monoclinic HfO2 in P21/c, vacancy of O next to interstitial H, on the O site with 3 Hf neighbours at a mean 2.08 Å, net spin 0 μB at charge +1 and 1 μB at charge 0 / DFT-HSE06 (remark: one charge is never the lowest (negative U)) / mass-weighted displacement ΔQ between the charge states (+1/0) 2.35 amu^½ Å / largest displacement of an atom between the charge states (+1/0) 0.13 Å